formula & symmetry & system & experimental value & theory & result \\
\hline
rhombohedral NbCu$_3$Se$_3$S & R3m & - & - & r²SCAN & crystallographic density D$_x$ 5.18 g/cm^3; signed distance to the hull of all other phases (positive above) -1 meV per atom; cohesive energy (E$_{coh}$) 4.22 eV/atom \\
Sr2Tl3In3 & P-6m2 & - & - & r²SCAN & crystallographic density D$_x$ 7.96 g/cm^3; signed distance to the hull of all other phases (positive above) 67 meV per atom; cohesive energy (E$_{coh}$) 2.50 eV/atom; density of states at the Fermi level 0.57 per eV per atom \\
tetragonal Pd$_2$SrP$_2$ & P4/mmm & - & - & r²SCAN & crystallographic density D$_x$ 6.73 g/cm^3; signed distance to the hull of all other phases (positive above) 27 meV per atom; cohesive energy (E$_{coh}$) 4.24 eV/atom; density of states at the Fermi level 0.33 per eV per atom \\
tetragonal Al$_5$Pt$_4$Si$_3$ & I-42m & - & - & r²SCAN & crystallographic density D$_x$ 8.40 g/cm^3; signed distance to the hull of all other phases (positive above) 11 meV per atom; cohesive energy (E$_{coh}$) 5.39 eV/atom; density of states at the Fermi level 0.35 per eV per atom \\
AgTaWO6 & Imm2 & - & - & r²SCAN & crystallographic density D$_x$ 6.80 g/cm^3; signed distance to the hull of all other phases (positive above) 50 meV per atom; cohesive energy (E$_{coh}$) 6.21 eV/atom \\
rock-salt SrTe & Fm-3m & - & density 4.83 g/cm³ (rock-salt), cohesive energy 660 kJ/mol (heats of formation) & r²SCAN & crystallographic density D$_x$ 4.74 g/cm^3; cohesive energy (E$_{coh}$) 4.07 eV/atom \\
2H-NbLiSe$_2$ & - & - & - & r²SCAN & crystallographic density D$_x$ 5.87 g/cm^3; cohesive energy (E$_{coh}$) 4.51 eV/atom \\
Cs2ThBr6 & Fm-3m & - & - & r²SCAN+rVV10 & crystallographic density D$_x$ 4.73 g/cm^3; signed distance to the hull of all other phases (positive above) -70 meV per atom; cohesive energy (E$_{coh}$) 3.95 eV/atom \\
rhombohedral RhLuF$_6$ & R-3 & - & - & r²SCAN & crystallographic density D$_x$ 5.70 g/cm^3; signed distance to the hull of all other phases (positive above) 56 meV per atom; cohesive energy (E$_{coh}$) 4.93 eV/atom \\
orthorhombic ZnAg$_2$TeI$_2$ & Imm2 & - & - & r²SCAN+rVV10 & crystallographic density D$_x$ 5.73 g/cm^3; cohesive energy (E$_{coh}$) 2.57 eV/atom \\
hexagonal Bi$_3$Pd$_3$K$_2$ & P-6m2 & no spin & - & r²SCAN+rVV10 & crystallographic density D$_x$ 7.20 g/cm^3; cohesive energy (E$_{coh}$) 3.19 eV/atom; density of states at the Fermi level 0.427 per eV per atom \\
orthorhombic ThMgO$_3$ & Pnma & - & - & r²SCAN & crystallographic density D$_x$ 8.22 g/cm^3; signed distance to the hull of all other phases (positive above) 127 meV per atom; cohesive energy (E$_{coh}$) 6.81 eV/atom \\
tetragonal Au$_2$ThGe$_2$ & I4/mmm & - & - & r²SCAN & crystallographic density D$_x$ 12.54 g/cm^3; signed distance to the hull of all other phases (positive above) 72 meV per atom; cohesive energy (E$_{coh}$) 4.58 eV/atom; density of states at the Fermi level 0.31 per eV per atom \\
tetragonal NbLaO$_4$ & I4$_1$/amd & - & NbLaO4 (monoclinic, C2/c): density 5.906 g/cm³ (powder, X-ray density, XRD unit cell) & r²SCAN & crystallographic density D$_x$ 4.96 g/cm^3; cohesive energy (E$_{coh}$) 6.95 eV/atom \\
B2 RuTa & Pm-3m & - & RuTa (L1_0, P4/mmm): density 14.83 g/cm³ & r²SCAN & crystallographic density D$_x$ 14.86 g/cm^3; cohesive energy (E$_{coh}$) 7.42 eV/atom; density of states at the Fermi level 0.996 per eV per atom \\
orthorhombic SnMgY & Pnma & - & - & r²SCAN & crystallographic density D$_x$ 5.06 g/cm^3; signed distance to the hull of all other phases (positive above) 41 meV per atom; cohesive energy (E$_{coh}$) 3.67 eV/atom; density of states at the Fermi level 0.46 per eV per atom \\